Simulation summary

At the HSE06 level, MgLi2SnTe4 (I-4, tetragonal) (at 3 GPa) shows a lattice constant a of 6.245 Å, a lattice constant c of 12.24 Å, a density of 4.641 g/cm³, a mean distance to the nearest neighbour of 2.655 Å, a shortest distance from Li to its first shell of neighbours of 2.622 Å and a longest distance from Li to its first shell of neighbours of 2.673 Å.
At the PBEsol level, Au10SnGe (P-1) (remark: doubtful: the k-mesh, or the interpolation on it, may be too coarse) shows a lattice constant a of 5.104 Å, a lattice constant b of 6.573 Å and a lattice constant c of 7.130 Å.
According to HSE06, K3Nb2BiO9 (P-3m1) has a lattice constant a of 5.699 Å, a lattice constant c of 6.985 Å, a density of 5.546 g/cm³ and a mean distance to the nearest neighbour of 2.159 Å.
According to HSE06, CdZn2S2Se (C222, orthorhombic) (+0.5% biaxial strain in the (001) plane) has a lattice constant a of 3.833 Å, a lattice constant b of 7.078 Å, a lattice constant c of 9.080 Å, a density of 5.207 g/cm³, a mean distance to the nearest neighbour of 2.441 Å and a shortest distance from Cd to its first shell of neighbours of 2.576 Å.
According to r2SCAN, ScGaAlN3 (I4mm, tetragonal) (+1.6% uniaxial strain along [001]) has a lattice constant a of 3.041 Å, a lattice constant c of 12.85 Å, a density of 5.134 g/cm³, a mean distance to the nearest neighbour of 2.046 Å, a shortest distance from Ga to its first shell of neighbours of 2.009 Å and a longest distance from Ga to its first shell of neighbours of 2.297 Å.
According to r2SCAN, Mg2Cd2STe3 (Cm, monoclinic) (at 1 GPa) has a lattice constant a of 14.75 Å, a lattice constant b of 4.437 Å, a lattice constant c of 7.670 Å, a density of 4.630 g/cm³, a mean distance to the nearest neighbour of 2.640 Å and a shortest distance from Mg to its first shell of neighbours of 2.518 Å.
At the r2SCAN level, NaLi2TaO4 (C2/m, monoclinic) (remark: doubtful: two programs disagree under PBEsol) shows a lattice constant a of 10.53 Å and a mean distance from Li to its 6 nearest neighbours of 2.208 Å.
At the r2SCAN level, TiSiC2 (P3m1) shows a lattice constant a of 3.237 Å, a lattice constant c of 5.143 Å, a density of 3.557 g/cm³, a mean distance to the nearest neighbour of 1.916 Å, a shortest distance from C to its first shell of neighbours of 1.876 Å and a longest distance from C to its first shell of neighbours of 2.115 Å.
According to HSE06, ZnS (R3m) (+4.5% biaxial strain in the (0001) plane) has a lattice constant a of 4.008 Å, a lattice constant c of 36.66 Å, a density of 3.808 g/cm³, a mean distance to the nearest neighbour of 2.358 Å, a shortest distance from S to its first shell of neighbours of 2.357 Å and a longest distance from S to its first shell of neighbours of 2.418 Å. In experiments on unstrained ZnS (12R, R3m), a = 3.82, c = 37.44 Å. In experiments on unstrained ZnS (wurtzite, P63mc), the density is 4 g/cm³ (293 to 298 K).
According to PBEsol, MgTiIrIn (F-43m, cubic) has a lattice constant a of 6.387 Å, a density of 9.666 g/cm³ and a mean distance to the nearest neighbour of 2.766 Å.
At the r2SCAN level, SrZn2O3 (Immm, orthorhombic) shows a lattice constant a of 3.329 Å, a lattice constant b of 4.269 Å, a lattice constant c of 10.46 Å, a density of 5.953 g/cm³ and a mean distance to the nearest neighbour of 2.108 Å.
According to r2SCAN, Al4PAs2Sb (R3m) (at 1.5 GPa) has a lattice constant a of 4.036 Å, a lattice constant c of 39.69 Å, a density of 3.652 g/cm³, a mean distance to the nearest neighbour of 2.435 Å, a shortest distance from As to its first shell of neighbours of 2.438 Å and a longest distance from As to its first shell of neighbours of 2.462 Å.